LiTlO in R-3m by r2SCAN+rVV10 → E above hull 16 meV atom⁻¹, cohesive energy of the solid 3.60 eV atom⁻¹, mass density 8.34 g/cc, formation enthalpy with spin-orbit coupling -1.291 eV atom⁻¹
RuRhBa$_{2}$O$_{6}$ in C2/m, monoclinic by r2SCAN → E above hull 0.0 meV atom⁻¹, cohesive energy of the solid 5.27 eV atom⁻¹, mass density 6.94 g/cc